- Tl4MnHfF12 (space group R-3m, no. 166), at 6 GPa: vdW-DF-cx hole eff. mass (directional harmonic avg.) 1.691 m₀, largest single-site spin moment (m_max) 2.601 μB
- CdZn4S3Te2 (space group Imm2, no. 44): HLE17 hole eff. mass (directional harmonic avg.) 0.642 m₀
- Mg2Cd2SSe3 (space group P3m1): GGA-PBEsol hole eff. mass (directional harmonic avg.) 0.385 m₀, GH 15.27 GPa, Young's modulus E in the Hill approximation 41.73 GPa, elastic stiffness coefficient c11 74.13 GPa, elastic stiffness coefficient c12 44.88 GPa
- BeMg3Se2Te2 (space group Pmm2, no. 25): GGA-PBEsol (remark: doubtful) hole eff. mass (directional harmonic avg.) 0.425 m₀
- Ge2H8N2 (space group P2_1/c, no. 14), at 2 GPa: rVV10 (remark: doubtful: two programs disagree under rVV10) hole eff. mass (directional harmonic avg.) 3.126 m₀
- Cs3NaAu2Sb2 (space group Pm, no. 6): v2-sregTM (remark: doubtful) hole eff. mass (directional harmonic avg.) 1.411 m₀
- C4H12F4O2Se2Sn2 (space group P-1, no. 2), uniaxial strain ε = +1.2% along [100]: PBEsol+D3(BJ) (remark: doubtful: the cell may not be fully relaxed) hole eff. mass (directional harmonic avg.) 2.518 m₀
- AgAlGeO4 (space group I-4, no. 82), +2.4% (001) biaxial strain: SCAN (remark: doubtful) hole eff. mass (directional harmonic avg.) 4.118 m₀
- MgSn5O6 (space group P4mm), +1% biaxial strain in the (001) plane: rev-vdW-DF2 hole eff. mass (directional harmonic avg.) 1.431 m₀, strain-induced change in total energy 1.650 meV/atom, ⟨σ∥⟩ (tension positive) 1.603 GPa
- ZrSnPtS6 (space group P3m1, no. 156), -0.5% (0001) biaxial strain: r²SCAN+D3(BJ) hole eff. mass (directional harmonic avg.) 1.324 m₀, strain-induced change in total energy 0.676 meV/atom, ⟨σ∥⟩ (tension positive) -0.957 GPa
- SrCaTi4O10 (space group P1, no. 1), -3% (100) biaxial strain: r²SCAN (remark: doubtful) hole eff. mass (directional harmonic avg.) 1.247 m₀
- Nb2Sn3S10 (space group C2/m, no. 12), applied [010]–[100] shear of +4.5%: optB88-vdW (remark: doubtful) hole eff. mass (directional harmonic avg.) 0.876 m₀
- C14H18Ag2Cl4N2 (space group C2/m), +3% biaxial strain in the (001) plane: TASK (remark: doubtful) hole eff. mass (directional harmonic avg.) 9.011 m₀
- NaAlSiO4 (space group C2, no. 5): GGA-PBEsol hole eff. mass (directional harmonic avg.) 8.026 m₀, energy relative to the I-4 ordering with 100% unlike pairs 39.01 meV/atom
- BeHgZn3Se5 (space group Imm2, no. 44): r²SCAN hole eff. mass (directional harmonic avg.) 0.299 m₀
- C12H10Cl2HgN2O4 (space group P-1, no. 2): r²SCAN+D3(BJ)-ATM (remark: doubtful) hole eff. mass (directional harmonic avg.) 1.968 m₀